Calculated properties

According to transition-state theory on r²SCAN+rVV10, the reaction Mo(PhEt)2 → Mo(PhEt)* + PhEt (Mo(PhEt)2 = bis(ethylbenzene)molybdenum) on amorphous HfO₂ with no terminating surface groups (1.19 nm² cell, gas at 10 Pa) (remark: this method missed its lab check on sticking probabilities; a higher saddle may lie on the way; a lower path may exist; an unconfirmed saddle; an upper limit; one patch of a glass that a learned potential made) has a log10 of the reaction probability at 250 °C of -8.3.